Within r²SCAN, ScRh4 (I4/m, no. 87) is found to have a (ρλ)_max (worst transport axis) of 12.7 ×10⁻¹⁶ Ω m².

TiCu3Au4 (Pmma) was studied in r²SCAN, where its (ρλ)_max (worst transport axis) equals 23.9 ×10⁻¹⁶ Ω m².

CuSnSbTe3 (P21/m) was studied in r2SCAN+rVV10, where its (ρλ)_max (worst transport axis) equals 313 ×10⁻¹⁶ Ω m².

Within r²SCAN, TaVW3 (Cmcm) is found to have a (ρλ)_max (worst transport axis) of 13.6 ×10⁻¹⁶ Ω m².

SrLa2Zn9 (R-3m) was studied in r²SCAN, where its (ρλ)_max (worst transport axis) equals 15.1 ×10⁻¹⁶ Ω m².

Within r2SCAN+rVV10, AuHg3Br (R-3m, no. 166) is found to have a (ρλ)_max (worst transport axis) of 38.7 ×10⁻¹⁶ Ω m².

Within r²SCAN, Pt7AlSn2 (I4/mmm) is found to have a (ρλ)_max (worst transport axis) of 17.2 ×10⁻¹⁶ Ω m².

MgZn2-type DyRe2 was studied in r²SCAN, where its (ρλ)_max (worst transport axis) equals 15.0 ×10⁻¹⁶ Ω m².

Ca3Au4Al7 (C2/m, no. 12) was studied in r²SCAN, where its (ρλ)_max (worst transport axis) equals 32.6 ×10⁻¹⁶ Ω m².

Within r²SCAN, Hf4Pd2In5 (P2/m, no. 10) is found to have a (ρλ)_max (worst transport axis) of 34.1 ×10⁻¹⁶ Ω m².

Within r²SCAN, MgPd2Zn3 (C2/m) is found to have a (ρλ)_max (worst transport axis) of 15.2 ×10⁻¹⁶ Ω m².

Fe3PtAs8 (P2/m, no. 10) was studied in r²SCAN, where its (ρλ)_max (worst transport axis) equals 119 ×10⁻¹⁶ Ω m² and its transport spin polarization equals -19 %.

Within r²SCAN, Sr2ZnAl4Si3 (P-4m2, no. 115) is found to have a (ρλ)_max (worst transport axis) of 118 ×10⁻¹⁶ Ω m².

YPd4P2 (Pnma, no. 62) was studied in r²SCAN, where its (ρλ)_max (worst transport axis) equals 132 ×10⁻¹⁶ Ω m².

Within r²SCAN, V3CrPt12 (P4/mmm) is found to have a (ρλ)_max (worst transport axis) of 14.7 ×10⁻¹⁶ Ω m² and a transport spin polarization of 9 %.

Within r²SCAN, La2IrAuC (P4/mmm, no. 123) is found to have a (ρλ)_max (worst transport axis) of 17.8 ×10⁻¹⁶ Ω m².